Relaxed structures from a DFT study of interstitial Cr in InAl3P4 (P-43m)

They can include metastable forms and reference structures, such as a clean host or a free molecule. Learned potentials proposed many of the starting structures, and made any amorphous part.

A periodic cell (Al18CrIn6P24, charge -1, atomic moments summing to 3 μB), relaxed in r2SCAN:
49
Lattice="-5.5794 -5.5794 5.5794 -5.5794 5.5794 5.5794 -5.5794 0 -11.1589" pbc="T T T"
P -7.022 -1.418 -9.701
Al -8.343 0.031 -8.356
P -9.665 -1.446 -7.037
P -7.009 1.474 -7.025
In -11.135 -5.559 -5.572
Al -8.346 -2.779 -5.564
Al -8.344 2.81 -5.586
In -5.598 0.052 -5.516
P -9.736 1.429 -4.159
P -9.695 -4.097 -4.123
P -7.014 -1.458 -4.111
P -12.598 -1.437 -4.104
Al -11.136 -2.774 -2.781
Al -5.563 -2.778 -2.774
Al -13.93 0.026 -2.781
Al -8.338 -0.006 -2.787
Al -2.76 0.03 -2.774
Al -11.168 2.815 -2.79
Cr -8.325 2.803 -2.799
P -9.67 -1.458 -1.456
P -4.09 -1.442 -1.458
P -7.004 -4.097 -1.429
P -15.26 -1.423 -1.447
P -6.975 1.429 -1.379
P -12.601 1.476 -1.449
P -9.715 4.183 -1.408
In -11.08 0.057 -0.052
Al -8.344 -2.772 0.013
Al -8.341 2.816 0.046
In -5.504 -0.029 0.059
P -12.541 -1.372 1.417
P -9.671 -4.103 1.473
P -7.019 -1.44 1.48
P -9.686 1.477 1.475
P -4.098 1.492 1.482
P -7.004 4.165 1.47
Al -11.122 -2.77 2.804
Al -5.557 -2.778 2.802
Al -8.35 0.028 2.799
Al -13.919 0.061 2.794
Al -5.558 2.825 2.803
P -7.014 -4.096 4.144
P -9.67 -1.427 4.137
P -7.021 1.491 4.124
In -5.604 -0.029 5.534
Al -8.35 -2.767 5.595
In -11.128 0.022 5.586
Al -8.344 2.812 5.59
P -9.679 1.481 7.043

A periodic cell (Al18CrIn6P24, charge +3, atomic moments summing to 2.6 μB), relaxed in r2SCAN with forces of up to 0.12 eV/Å left:
49
Lattice="-5.5794 -5.5794 5.5794 -5.5794 5.5794 5.5794 -5.5794 0 -11.1589" pbc="T T T"
P -9.674 -1.444 -6.99
P -7.085 1.393 -7.004
Al -8.383 -2.941 -5.579
Cr -8.378 0 -5.561
In -5.379 -0.041 -5.564
Al -8.386 2.893 -5.591
P -9.729 -4.192 -4.115
P -7.095 -1.443 -4.148
P -9.718 1.393 -4.148
Al -11.109 -2.803 -2.82
Al -2.773 -0.017 -2.784
Al -11.226 2.786 -2.765
Al -5.589 2.77 -2.774
Al -8.386 -0.038 -2.651
P -7.047 -4.114 -1.474
P -4.137 -1.452 -1.472
P -12.62 1.395 -1.469
P -9.678 4.062 -1.5
P -9.737 -1.507 -1.414
P -7.038 1.441 -1.445
Al -8.347 -2.804 0.016
In -11.172 -0.023 0.02
In -5.599 -0.037 -0.011
Al -8.356 2.768 0.01
P -9.708 1.437 1.429
P -4.173 1.439 1.437
P -9.678 -4.115 1.486
P -12.612 -1.477 1.469
P -7.043 -1.45 1.471
P -7.047 4.119 1.451
Al -5.655 -2.857 2.745
Al -2.82 -0.021 2.655
Al -13.928 -0.018 2.787
Al -8.412 -0.024 2.786
Al -11.095 2.729 2.813
Al -5.611 2.769 2.776
P -7.052 -4.125 4.149
P -9.724 -1.466 4.126
P -7.092 1.456 4.102
P -4.175 4.109 4.112
In -5.808 -0.079 5.55
Al -8.421 -2.815 5.572
In -11.174 -0.01 5.574
Al -8.417 2.775 5.566
In -5.615 5.556 5.565
P -9.717 1.45 7.043
P -7.051 4.084 7.009
P -7.1 -1.531 7.094
Al -8.421 -0.021 8.378

A periodic cell (Al18CrIn6P24, charge +1, atomic moments summing to 3.7 μB), relaxed in r2SCAN:
49
Lattice="-5.5794 -5.5794 5.5794 -5.5794 5.5794 5.5794 -5.5794 0 -11.1589" pbc="T T T"
P -7.046 1.445 -7.059
Al -8.377 -2.776 -5.595
In -5.572 -0.116 -5.591
Al -8.439 2.799 -5.594
P -9.703 -4.122 -4.154
P -7.052 -1.467 -4.108
P -9.715 1.451 -4.133
Al -11.162 -2.778 -2.872
Al -5.566 -2.778 -2.783
Al -8.344 0.045 -2.811
Al -2.757 -0.02 -2.777
Al -11.16 2.803 -2.817
P -7.013 -4.121 -1.459
P -4.111 -1.451 -1.46
P -9.679 -1.439 -1.484
P -12.626 1.484 -1.483
P -9.67 4.111 -1.493
P -7.02 1.456 -1.444
Cr -11.156 -2.785 -0.01
Al -8.29 -2.774 -0.001
In -5.55 0.001 0.002
In -11.148 0.124 -0.012
Al -8.344 2.804 -0.003
P -1.451 -1.445 1.438
P -7.017 4.13 1.448
P -9.681 -4.133 1.458
P -12.627 -1.435 1.461
P -7.013 -1.433 1.462
P -9.676 1.487 1.463
P -4.117 1.468 1.454
Al -5.567 -2.789 2.78
Al -13.956 0.048 2.792
Al -8.36 0.009 2.788
Al -2.81 -0.021 2.757
Al -5.579 2.788 2.785
Al -11.144 -2.778 2.851
P -7.031 -4.111 4.11
P -4.122 -1.451 4.114
P -9.681 -1.441 4.131
P -7.036 1.463 4.113
In -5.59 -5.575 5.554
Al -8.362 -2.795 5.573
In -11.139 0.005 5.584
In -5.582 0.003 5.551
Al -8.361 2.792 5.57
P -7.042 -1.436 7.01
P -9.69 1.464 7.027
Al -8.368 0.006 8.356
P -9.71 -1.439 9.681

A periodic cell (Al18CrIn6P24, charge +3, net moment 3 μB), relaxed in HSE06:
49
Lattice="-5.5794 -5.5794 5.5794 -5.5794 5.5794 5.5794 -5.5794 0 -11.1589" pbc="T T T"
P -7.055 -1.437 -9.658
P -7.101 1.435 -6.992
Al -8.395 -2.784 -5.704
In -5.497 0.071 -5.658
Al -8.415 2.798 -5.562
P -9.734 -4.099 -4.108
P -7.018 -1.435 -4.126
P -9.748 1.465 -4.135
Al -11.336 -2.796 -2.792
Cr -8.387 -2.745 -2.768
Al -2.78 0.019 -2.755
Al -8.377 0.136 -2.785
Al -11.173 2.796 -2.8
Al -5.601 2.797 -2.754
P -15.273 -1.445 -1.458
P -12.62 1.449 -1.485
P -7.034 -4.099 -1.436
P -9.761 -1.429 -1.414
P -4.102 -1.423 -1.418
P -7.025 1.465 -1.416
P -9.715 4.085 -1.439
In -5.574 0.007 0.024
Al -8.351 2.797 0.017
In -11.26 0.073 0.088
Al -8.371 -2.793 0.15
P -9.671 1.438 1.445
P -9.738 -4.136 1.513
P -12.627 -1.486 1.462
P -7.032 -1.424 1.482
P -4.146 1.481 1.463
P -7.065 4.146 1.474
Al -5.595 -2.771 2.798
Al -13.963 -0.106 2.8
Al -8.351 0.02 2.821
Al -2.837 0.021 2.781
Al -11.01 2.794 2.813
Al -5.595 2.798 2.798
P -7.045 -4.076 4.14
P -9.702 -1.45 4.098
P -4.157 -1.426 4.117
P -7.042 1.484 4.139
In -5.698 5.481 5.484
Al -8.403 -2.78 5.592
In -5.612 0.008 5.573
Al -8.358 2.803 5.594
In -11.054 -0.096 5.681
P -7.08 -1.423 7.022
P -9.719 1.504 7.042
Al -8.405 0.018 8.356

A periodic cell (Al18CrIn6P24, charge +2, net moment 4 μB), relaxed in HSE06:
49
Lattice="-5.5794 -5.5794 5.5794 -5.5794 5.5794 5.5794 -5.5794 0 -11.1589" pbc="T T T"
Al -8.38 -0.008 -8.351
P -9.697 -1.446 -7.001
P -7.079 1.484 -7.042
In -5.698 -0.071 -5.673
Al -8.369 -2.796 -5.565
Al -8.412 2.785 -5.571
In -11.09 5.517 -5.491
P -9.707 -4.101 -4.1
P -7.056 -1.453 -4.095
P -12.62 -1.442 -4.093
P -9.735 1.457 -4.122
Al -11.179 -2.792 -2.782
Al -5.595 -2.795 -2.8
Al -2.814 -0.074 -2.786
Al -13.949 0 -2.758
Al -8.414 0.003 -2.803
Al -11.18 2.78 -2.783
Al -5.724 2.784 -2.79
P -7.043 -4.142 -1.479
P -9.739 -1.442 -1.465
P -9.713 4.117 -1.454
P -4.136 -1.494 -1.449
P -7.1 1.435 -1.433
P -12.628 1.461 -1.443
Al -8.394 -2.792 -0.106
In -5.522 0.053 -0.079
In -11.19 -0.005 -0.003
Al -8.416 2.784 0.015
P -9.781 -4.15 1.417
P -12.659 -1.442 1.442
P -7 -1.443 1.421
P -1.481 -1.457 1.47
P -9.741 1.445 1.452
P -4.163 1.434 1.5
P -7.062 4.088 1.469
Cr -8.394 -2.797 2.785
Al -5.481 -2.791 2.805
Al -13.982 -0.005 2.789
Al -8.388 0.071 2.798
Al -5.608 2.783 2.821
P -7.045 1.449 4.15
P -4.141 4.118 4.114
P -7.01 -4.143 4.192
P -9.774 -1.447 4.188
In -5.593 -0.009 5.594
Al -8.366 2.784 5.595
Al -8.391 -2.789 5.705
In -11.254 0.049 5.665
P -9.688 1.433 7.036

A periodic cell (Al18CrIn6P24, charge +1, net moment 5 μB), relaxed in HSE06:
49
Lattice="-5.5794 -5.5794 5.5794 -5.5794 5.5794 5.5794 -5.5794 0 -11.1589" pbc="T T T"
P -7.043 1.448 -7.028
Al -8.381 -2.711 -5.569
In -5.581 0.011 -5.569
Al -8.38 2.74 -5.569
P -9.741 -4.095 -4.098
P -7.03 -1.435 -4.111
P -9.717 1.449 -4.109
Al -11.207 -2.753 -2.758
Al -5.585 -2.773 -2.776
Al -8.362 0.014 -2.782
Al -2.813 0.012 -2.787
Al -11.135 2.825 -2.804
Al -5.553 2.776 -2.754
P -9.685 -1.466 -1.466
P -12.601 1.485 -1.463
P -7.03 -4.107 -1.44
P -4.133 -1.438 -1.446
P -7.042 1.468 -1.445
P -9.71 4.13 -1.433
Al -8.362 -2.782 0.016
Cr -13.958 0.01 0.008
In -11.045 0.009 0.008
In -5.591 0.008 0.006
In -0.134 0.008 0.007
Al -8.362 2.804 0.012
P -9.709 -4.111 1.453
P -12.6 -1.461 1.483
P -1.495 -1.463 1.485
P -7.044 -1.436 1.464
P -9.689 1.485 1.483
P -4.142 1.465 1.462
P -7.049 4.149 1.463
Al -5.599 -2.775 2.795
Al -8.368 0.012 2.805
Al -2.819 0.015 2.801
Al -5.629 2.776 2.772
Al -13.955 0.018 2.861
P -7.074 -4.094 4.119
P -9.711 -1.432 4.134
P -4.151 -1.438 4.128
P -7.051 1.468 4.145
P -4.159 4.116 4.115
Al -8.4 -2.775 5.589
In -11.169 0.005 5.587
In -5.596 0.013 5.584
Al -8.397 2.797 5.584
P -7.049 -1.446 7.029
P -9.732 1.473 7.038
Al -8.386 0.017 8.315

A periodic cell (Al18CrIn6P24, net moment 4 μB), relaxed in HSE06:
49
Lattice="-5.5794 -5.5794 5.5794 -5.5794 5.5794 5.5794 -5.5794 0 -11.1589" pbc="T T T"
P -7.031 1.425 -7.04
Al -8.37 -2.763 -5.581
In -5.561 0.002 -5.584
Al -8.37 2.701 -5.581
P -9.731 -4.114 -4.101
P -7.02 -1.449 -4.132
P -9.708 1.425 -4.119
P -12.63 4.104 -4.102
Al -11.197 -2.792 -2.777
Al -5.573 -2.777 -2.797
Al -8.347 0.004 -2.791
Al -2.797 -0.004 -2.798
Al -11.123 2.787 -2.807
Al -5.551 2.774 -2.783
P -7.011 -4.108 -1.455
P -9.682 -1.479 -1.485
P -4.117 -1.45 -1.456
P -12.588 1.467 -1.481
P -7.025 1.459 -1.457
P -9.692 4.122 -1.458
Al -8.36 -2.789 -0.007
Cr -13.946 -0.013 -0.005
In -11.039 0.015 -0.008
In -5.579 -0.01 -0.006
In -0.114 0.016 -0.004
Al -8.352 2.801 -0.01
P -9.693 -4.124 1.442
P -4.133 1.456 1.448
P -12.594 -1.481 1.457
P -7.04 -1.448 1.452
P -9.673 1.48 1.467
P -7.032 4.138 1.452
Al -5.584 -2.778 2.79
Al -13.932 0.022 2.835
Al -8.36 -0.003 2.791
Al -2.809 0.005 2.785
Al -5.606 2.773 2.775
P -7.064 -4.099 4.107
P -4.134 -1.452 4.124
P -9.702 -1.444 4.121
P -7.042 1.455 4.132
P -4.141 4.096 4.115
Al -8.385 -2.779 5.585
In -11.156 -0.005 5.575
In -5.59 0.003 5.575
Al -8.374 2.792 5.582
P -7.042 -1.454 7.028
P -9.723 1.471 7.027
Al -8.385 0.021 8.319

A periodic cell (Al18CrIn6P24, charge -1, net moment 3 μB), relaxed in HSE06:
49
Lattice="-5.5794 -5.5794 5.5794 -5.5794 5.5794 5.5794 -5.5794 0 -11.1589" pbc="T T T"
P -7.034 1.436 -7.039
Al -8.368 -2.741 -5.583
In -5.57 -0.01 -5.591
Al -8.369 2.74 -5.582
P -9.729 -4.108 -4.11
P -7.02 -1.45 -4.123
P -9.708 1.435 -4.126
P -12.636 4.098 -4.098
Al -11.191 -2.786 -2.784
Al -8.355 0.003 -2.799
Al -2.793 0.004 -2.798
Al -11.127 2.793 -2.8
P -7.021 -4.111 -1.457
P -9.675 -1.485 -1.488
P -4.119 -1.45 -1.46
P -12.586 1.474 -1.473
P -7.026 1.459 -1.464
P -9.69 4.118 -1.456
Al -8.358 -2.792 -0.002
Cr -13.945 0.006 -0.004
In -11.047 -0.013 -0.01
In -5.574 0.004 -0.006
In -0.106 -0.012 -0.004
Al -8.35 2.795 -0.01
P -9.697 -4.129 1.438
P -7.034 4.138 1.45
P -12.592 -1.473 1.471
P -7.033 -1.445 1.451
P -9.677 1.475 1.46
P -4.129 1.461 1.46
Al -11.129 -2.802 2.79
Al -5.583 -2.785 2.789
Al -13.941 0.008 2.824
Al -8.363 0.003 2.79
Al -2.803 0.001 2.793
Al -11.153 2.793 2.783
Al -5.61 2.777 2.783
P -7.059 -4.103 4.113
P -4.137 -1.45 4.118
P -9.702 -1.443 4.121
P -7.044 1.452 4.135
P -4.143 4.101 4.103
Al -8.386 -2.784 5.583
In -11.156 0.006 5.575
In -5.589 -0.01 5.581
Al -8.377 2.788 5.58
P -7.048 -1.461 7.031
P -9.715 1.468 7.033
Al -8.374 0.006 8.334

A periodic cell (Al18CrIn6P24, charge +4, net moment 2 μB), relaxed in HSE06:
49
Lattice="-5.5794 -5.5794 5.5794 -5.5794 5.5794 5.5794 -5.5794 0 -11.1589" pbc="T T T"
P -7.055 -1.434 -9.659
P -7.122 1.434 -7.003
Al -8.384 -2.777 -5.739
In -5.483 0.126 -5.68
Al -8.423 2.803 -5.572
P -9.7 -4.099 -4.087
P -7.059 -1.466 -4.097
P -9.75 1.471 -4.144
Al -11.361 -2.78 -2.783
Cr -8.384 -2.773 -2.778
Al -8.383 0.18 -2.777
Al -11.173 2.802 -2.813
Al -2.776 0.012 -2.744
Al -5.594 2.801 -2.743
P -7.072 -4.099 -1.464
P -9.71 -1.47 -1.455
P -15.273 -1.439 -1.462
P -12.612 1.442 -1.509
P -4.101 -1.426 -1.41
P -7.017 1.472 -1.409
P -9.738 4.075 -1.418
In -5.572 0.007 0.026
Al -8.343 2.803 0.02
In -11.279 0.127 0.119
Al -8.382 -2.777 0.186
P -12.606 -1.503 1.441
P -9.738 -4.141 1.532
P -7.02 -1.422 1.489
P -9.646 1.437 1.452
P -4.152 1.482 1.464
P -7.072 4.146 1.482
Al -5.594 -2.78 2.801
Al -13.961 -0.158 2.801
Al -8.339 0.013 2.834
Al -2.848 0.014 2.767
Al -10.99 2.8 2.808
Al -5.597 2.796 2.8
P -7.052 -4.068 4.14
P -9.707 -1.438 4.103
P -4.164 -1.425 4.112
P -7.037 1.482 4.14
In -5.723 5.468 5.457
Al -8.413 -2.783 5.593
In -5.611 0.007 5.571
Al -8.35 2.798 5.592
In -11.036 -0.111 5.72
P -7.084 -1.423 7.011
P -9.713 1.511 7.044
Al -8.41 0.011 8.346

A periodic cell (Al18CrIn6P24, charge -2, net moment 2 μB), relaxed in HSE06 with forces of up to 0.13 eV/Å left:
49
Lattice="-5.5794 -5.5794 5.5794 -5.5794 5.5794 5.5794 -5.5794 0 -11.1589" pbc="T T T"
Al -8.381 0.019 -8.347
P -7.046 1.477 -7.029
Al -8.369 -2.766 -5.581
In -11.15 0.008 -5.571
In -5.585 0.011 -5.599
Al -8.377 2.84 -5.576
P -9.724 -4.127 -4.126
P -7.021 -1.449 -4.132
P -9.7 1.471 -4.128
Al -11.177 -2.79 -2.789
Al -8.354 0.018 -2.817
Al -2.785 -0.003 -2.808
Al -11.145 2.786 -2.791
P -7.018 -4.119 -1.464
P -9.663 -1.473 -1.49
P -4.119 -1.451 -1.464
P -12.594 1.449 -1.455
P -7.029 1.459 -1.459
P -9.701 4.129 -1.461
Al -8.353 -2.792 -0.011
Cr -13.941 -0.043 -0.008
In -11.062 -0.04 0.019
In -5.575 0.003 -0.005
In -0.086 -0.039 -0.025
Al -8.371 2.8 -0.02
P -9.688 -4.13 1.436
P -7.043 4.124 1.435
P -12.552 -1.482 1.516
P -1.49 -1.471 1.487
P -7.034 -1.448 1.456
P -9.677 1.471 1.461
P -4.125 1.46 1.453
Al -11.128 -2.801 2.788
Al -5.58 -2.786 2.798
Al -13.921 -0.009 2.792
Al -8.369 -0.001 2.799
Al -11.157 2.792 2.776
Al -5.609 2.776 2.783
P -7.058 -4.112 4.112
P -9.688 -1.456 4.135
P -4.132 -1.451 4.126
P -7.049 1.449 4.139
P -4.183 4.097 4.053
Al -8.364 -2.78 5.593
In -11.154 -0.003 5.573
Al -8.38 2.79 5.587
P -7.038 -1.446 7.036
P -9.72 1.466 7.033
Al -8.403 -0.006 8.357

A periodic cell (Al18CrIn6P24, charge +6), relaxed in HSE06:
49
Lattice="-5.5794 -5.5794 5.5794 -5.5794 5.5794 5.5794 -5.5794 0 -11.1589" pbc="T T T"
P -7.062 -1.431 -9.658
P -7.13 1.427 -6.991
Al -8.407 -2.79 -5.792
In -5.438 0.172 -5.728
Al -8.435 2.811 -5.577
P -9.76 1.475 -4.156
P -9.649 -4.046 -4.037
P -7.118 -1.524 -4.041
P -4.178 1.438 -4.045
Al -11.413 -2.789 -2.802
Cr -8.383 -2.767 -2.777
Al -2.779 0.012 -2.753
Al -8.383 0.233 -2.778
Al -11.175 2.812 -2.826
Al -5.595 2.813 -2.731
P -7.121 -4.045 -1.515
P -9.65 -1.528 -1.511
P -15.272 -1.433 -1.464
P -12.594 1.44 -1.511
P -4.1 -1.41 -1.396
P -7.007 1.476 -1.398
P -9.747 4.064 -1.409
In -5.563 0.015 0.035
Al -8.332 2.812 0.023
Al -8.359 -2.789 0.238
In -11.32 0.169 0.164
P -12.601 -1.511 1.434
P -9.636 1.43 1.44
P -7.003 -1.409 1.494
P -4.149 1.482 1.464
P -7.071 4.151 1.483
Al -5.594 -2.794 2.802
Al -13.963 -0.197 2.801
Al -8.335 0.013 2.844
Al -2.851 0.013 2.76
Al -10.935 2.791 2.824
Al -5.596 2.784 2.8
P -7.063 -4.066 4.13
P -9.701 -1.437 4.1
P -4.183 -1.411 4.109
P -7.039 1.482 4.14
In -5.795 5.41 5.39
Al -8.414 -2.794 5.594
In -5.621 0.016 5.563
Al -8.351 2.786 5.591
In -10.964 -0.169 5.788
P -7.084 -1.408 6.998
P -9.704 1.514 7.056
Al -8.406 0.011 8.354

A periodic cell (Al18CrIn6P24, charge +6, net moment 2 μB), relaxed in HSE06:
49
Lattice="-5.5794 -5.5794 5.5794 -5.5794 5.5794 5.5794 -5.5794 0 -11.1589" pbc="T T T"
P -7.042 -1.432 -9.645
P -7.133 1.444 -7
Al -8.388 -2.781 -5.744
In -5.476 0.153 -5.712
In -11.163 -0.009 -5.565
Al -8.424 2.809 -5.569
P -9.699 -4.06 -4.066
P -7.052 -1.497 -4.067
P -9.759 1.482 -4.142
Al -11.391 -2.768 -2.803
Cr -8.381 -2.768 -2.778
Al -2.765 0.017 -2.757
Al -8.38 0.176 -2.781
Al -11.173 2.807 -2.796
Al -5.598 2.804 -2.765
P -7.069 -4.062 -1.485
P -9.711 -1.499 -1.489
P -15.279 -1.438 -1.454
P -12.6 1.435 -1.495
P -4.062 -1.413 -1.395
P -7.009 1.483 -1.413
P -9.737 4.083 -1.409
In -5.592 -0.009 -0.002
Al -8.338 2.808 0.016
In -11.281 0.145 0.147
Al -8.371 -2.78 0.19
P -12.611 -1.493 1.435
P -9.63 1.441 1.446
P -9.747 -4.145 1.518
P -7.006 -1.418 1.492
P -4.127 1.484 1.471
P -7.064 4.133 1.492
Al -5.596 -2.792 2.802
Al -13.964 -0.155 2.803
Al -8.352 -0.009 2.826
Al -2.835 -0.001 2.774
Al -10.955 2.807 2.822
Al -5.582 2.781 2.807
P -7.05 -4.075 4.128
P -9.728 -1.439 4.09
P -4.174 -1.423 4.108
P -7.074 1.486 4.137
In -5.758 5.443 5.437
Al -8.422 -2.794 5.544
Al -8.354 2.798 5.632
In -11.003 -0.142 5.753
P -7.138 -1.415 6.987
P -9.719 1.507 7.059
Al -8.423 0.018 8.359

A periodic cell (Al18CrIn6P24, charge -2, net moment 4 μB), relaxed in HSE06:
49
Lattice="-5.5794 -5.5794 5.5794 -5.5794 5.5794 5.5794 -5.5794 0 -11.1589" pbc="T T T"
Al -8.374 -0.005 -8.36
P -7.029 1.436 -7.036
Al -8.368 -2.736 -5.583
In -5.569 -0.018 -5.595
Al -8.367 2.755 -5.584
P -9.732 -4.099 -4.112
P -7.019 -1.448 -4.122
P -9.707 1.437 -4.128
Al -11.196 -2.766 -2.779
Al -8.363 -0.004 -2.803
Al -2.793 0.02 -2.799
Al -11.122 2.811 -2.805
Al -5.541 2.757 -2.772
P -7.021 -4.115 -1.463
P -9.678 -1.481 -1.481
P -4.115 -1.446 -1.458
P -12.583 1.482 -1.474
P -7.034 1.452 -1.459
P -9.681 4.121 -1.456
Al -8.35 -2.799 -0.001
Cr -13.944 -0.002 -0.004
In -11.054 -0.018 -0.007
In -5.576 0.017 -0.009
In -0.1 -0.016 -0.006
Al -8.344 2.789 0.001
P -9.696 -4.127 1.435
P -7.036 -1.442 1.447
P -7.03 4.14 1.45
P -12.59 -1.486 1.477
P -1.477 -1.478 1.476
P -4.128 1.45 1.455
P -9.684 1.479 1.461
Al -5.593 -2.789 2.782
Al -13.945 0.004 2.809
Al -8.361 0.022 2.79
Al -11.146 2.791 2.792
Al -5.618 2.756 2.767
P -7.057 -4.1 4.115
P -4.139 -1.451 4.115
P -9.699 -1.442 4.118
P -7.042 1.453 4.142
P -4.148 4.09 4.099
Al -8.394 -2.79 5.577
In -11.153 0.019 5.573
In -5.585 -0.017 5.585
Al -8.385 2.78 5.579
P -7.055 -1.455 7.029
P -9.717 1.465 7.041
Al -8.372 0.002 8.349

A periodic cell (Al18CrIn6P24, charge +6, net moment 4 μB), relaxed in HSE06 with forces of up to 0.13 eV/Å left:
49
Lattice="-5.5794 -5.5794 5.5794 -5.5794 5.5794 5.5794 -5.5794 0 -11.1589" pbc="T T T"
P -7.042 -1.416 -9.667
P -7.117 1.44 -7.005
Al -8.37 -2.79 -5.732
In -5.497 0.109 -5.684
Al -8.41 2.803 -5.583
P -9.697 -4.103 -4.093
P -7.051 -1.479 -4.096
P -9.747 1.497 -4.129
Al -11.351 -2.791 -2.795
Cr -8.383 -2.784 -2.782
Al -2.777 0.013 -2.769
Al -8.399 0.123 -2.788
Al -11.185 2.813 -2.797
Al -5.587 2.787 -2.757
P -7.069 -4.101 -1.461
P -9.72 -1.488 -1.459
P -12.596 1.432 -1.493
P -15.274 -1.425 -1.449
P -4.085 -1.419 -1.411
P -7.063 1.481 -1.423
P -9.737 4.08 -1.418
In -5.559 -0.002 -0.001
Al -8.365 2.814 0.03
In -11.265 0.099 0.128
Al -8.391 -2.788 0.165
P -12.613 -1.508 1.448
P -9.746 -4.147 1.517
P -7.044 -1.427 1.521
P -9.653 1.444 1.459
P -4.146 1.488 1.486
P -7.064 4.149 1.479
Al -5.552 -2.776 2.797
Al -13.962 -0.159 2.804
Al -8.361 0.017 2.846
Al -2.821 0.006 2.775
Al -10.997 2.8 2.818
Al -5.584 2.827 2.804
P -7.067 -4.06 4.115
P -9.736 -1.433 4.101
P -4.146 -1.419 4.119
P -7.045 1.507 4.142
Al -8.419 -2.771 5.549
In -5.707 5.499 5.459
In -5.601 -0.028 5.578
Al -8.348 2.819 5.613
In -11.043 -0.087 5.716
P -7.117 -1.435 7.016
P -9.695 1.504 7.049
Al -8.402 0.015 8.362

A periodic cell (Al18CrIn6P24, charge +3, net moment 3 μB), relaxed in DD-RSH-CAM with forces of up to 0.13 eV/Å left:
49
Lattice="-5.5794 -5.5794 5.5794 -5.5794 5.5794 5.5794 -5.5794 0 -11.1589" pbc="T T T"
P -7.058 -1.439 -9.656
P -7.104 1.441 -6.998
Al -8.397 -2.781 -5.711
In -5.492 0.078 -5.665
Al -8.416 2.797 -5.563
P -9.734 -4.109 -4.116
P -7.006 -1.429 -4.141
P -9.746 1.465 -4.133
Al -11.334 -2.794 -2.794
Cr -8.389 -2.738 -2.766
Al -2.779 0.019 -2.755
Al -8.377 0.133 -2.785
Al -11.174 2.796 -2.802
Al -5.6 2.796 -2.753
P -15.271 -1.45 -1.462
P -12.623 1.452 -1.489
P -7.029 -4.11 -1.433
P -9.777 -1.417 -1.397
P -4.096 -1.424 -1.419
P -7.026 1.465 -1.418
P -9.715 4.077 -1.44
In -5.573 0.007 0.024
Al -8.349 2.797 0.018
In -11.268 0.084 0.099
Al -8.37 -2.792 0.152
P -9.735 -4.133 1.515
P -12.628 -1.492 1.463
P -7.033 -1.424 1.486
P -9.667 1.444 1.451
P -4.145 1.483 1.464
P -7.068 4.142 1.479
Al -5.596 -2.773 2.798
Al -13.964 -0.115 2.801
Al -8.35 0.02 2.823
Al -2.837 0.021 2.779
Al -11.007 2.797 2.816
Al -5.595 2.797 2.798
P -7.048 -4.075 4.138
P -9.698 -1.453 4.096
P -4.158 -1.425 4.111
P -7.044 1.485 4.138
In -5.698 5.478 5.481
Al -8.403 -2.781 5.592
In -5.613 0.008 5.573
Al -8.357 2.802 5.595
In -11.054 -0.1 5.684
P -7.084 -1.424 7.023
P -9.717 1.505 7.044
Al -8.406 0.017 8.356

A periodic cell (Al18CrIn6P24, charge +2, net moment 4 μB), relaxed in DD-RSH-CAM with forces of up to 0.13 eV/Å left:
49
Lattice="-5.5794 -5.5794 5.5794 -5.5794 5.5794 5.5794 -5.5794 0 -11.1589" pbc="T T T"
Al -8.38 -0.008 -8.351
P -9.693 -1.447 -7.002
P -7.081 1.485 -7.045
In -5.703 -0.079 -5.678
Al -8.37 -2.798 -5.565
In -11.171 -0.008 -5.565
Al -8.411 2.784 -5.571
In -11.083 5.506 -5.483
P -4.213 1.416 -4.176
P -9.704 -4.1 -4.096
P -7.062 -1.458 -4.094
P -12.621 -1.442 -4.09
P -9.732 1.458 -4.12
Al -11.18 -2.793 -2.781
Al -5.596 -2.794 -2.801
Al -2.816 -0.08 -2.785
Al -13.949 0 -2.757
Al -8.414 0.003 -2.804
Al -11.18 2.777 -2.783
Al -5.726 2.784 -2.79
P -7.047 -4.138 -1.483
P -9.738 -1.443 -1.469
P -9.712 4.111 -1.459
P -4.135 -1.499 -1.45
P -7.104 1.439 -1.438
P -12.63 1.462 -1.444
Al -8.395 -2.791 -0.109
In -5.517 0.063 -0.084
In -11.191 -0.005 -0.003
Al -8.417 2.785 0.014
P -12.662 -1.444 1.443
P -6.99 -1.429 1.408
P -1.484 -1.462 1.476
P -9.739 1.448 1.453
P -4.157 1.439 1.503
P -7.064 4.085 1.47
Cr -8.394 -2.797 2.786
Al -5.48 -2.788 2.807
Al -13.982 -0.006 2.79
Al -8.387 0.076 2.799
Al -5.606 2.783 2.821
P -7.045 1.453 4.15
P -4.135 4.113 4.112
P -6.997 -4.157 4.203
P -9.786 -1.432 4.197
Al -8.365 2.785 5.596
Al -8.39 -2.787 5.705
In -11.26 0.06 5.672
P -9.684 1.438 7.041

A periodic cell (Al18CrIn6P24, charge +1, net moment 5 μB), relaxed in DD-RSH-CAM:
49
Lattice="-5.5794 -5.5794 5.5794 -5.5794 5.5794 5.5794 -5.5794 0 -11.1589" pbc="T T T"
P -7.046 1.449 -7.029
Al -8.38 -2.709 -5.569
In -5.58 0.011 -5.568
Al -8.38 2.739 -5.569
P -9.745 -4.087 -4.09
P -7.031 -1.436 -4.109
P -9.714 1.449 -4.108
Al -5.585 -2.773 -2.776
Al -11.21 -2.749 -2.753
Al -8.361 0.014 -2.781
Al -2.813 0.011 -2.787
Al -11.131 2.83 -2.808
Al -5.55 2.771 -2.749
P -9.681 -1.467 -1.467
P -12.596 1.493 -1.471
P -7.031 -4.104 -1.44
P -4.131 -1.441 -1.449
P -7.044 1.468 -1.444
P -9.707 4.129 -1.435
Al -8.362 -2.782 0.017
Cr -13.959 0.01 0.008
In -11.042 0.011 0.009
In -5.59 0.006 0.005
In -0.137 0.01 0.006
Al -8.363 2.804 0.012
P -9.706 -4.11 1.455
P -12.595 -1.469 1.491
P -1.499 -1.464 1.486
P -7.047 -1.437 1.467
P -9.685 1.489 1.486
P -4.14 1.465 1.462
P -7.053 4.148 1.464
Al -5.599 -2.774 2.795
Al -8.368 0.011 2.805
Al -2.82 0.015 2.801
Al -5.632 2.772 2.767
Al -13.954 0.018 2.863
P -7.078 -4.091 4.115
P -9.707 -1.434 4.133
P -4.149 -1.44 4.125
P -7.054 1.469 4.144
P -4.163 4.108 4.107
Al -8.4 -2.775 5.589
In -11.168 0.005 5.587
In -5.597 0.012 5.583
Al -8.397 2.797 5.583
P -7.052 -1.447 7.03
P -9.731 1.476 7.039
Al -8.387 0.018 8.314
